First-principles data

titanium zinc boride Ti3Zn2B5 in R-3m / PBE / density: 5.18 g/cm³ / cohesive energy: 5.74 eV/atom / states at Fermi level: 0.25 per eV per atom
lithium thallium fluoride LiTlF4 in I41/a / r2SCAN / density: 6.76 g/cm³ / energy above competing phases: -35 meV/atom / cohesive energy: 3.63 eV/atom
rubidium platinum sulfide Rb2Pt3S4 in Fmmm / r²SCAN+rVV10 / density: 6.68 g/cm³ / energy above competing phases: 16 meV/atom / cohesive energy: 4.42 eV/atom
manganese hafnium nitride MnHfN2 in P4/mmm / r2SCAN / density: 9.96 g/cm³ / energy above competing phases: 19 meV/atom / cohesive energy: 6.11 eV/atom / states at Fermi level: 0.25 per eV per atom
(NH4)2ReCl6 in Fm-3m / r²SCAN+rVV10 / density: 3.09 g/cm³ / energy above competing phases: -52 meV/atom / cohesive energy: 3.41 eV/atom
manganese platinum rhenium fluoride Mn2PtReF12 in R-3 / r²SCAN+U / density: 5.50 g/cm³ / energy above competing phases: 59 meV/atom
CuPdO2 in Pmna / PBE / density: 6.99 g/cm³ / cohesive energy: 3.91 eV/atom
strontium cobalt oxide Sr2Co2O5 in Cc / r2SCAN / density: 5.17 g/cm³ / cohesive energy: 5.13 eV/atom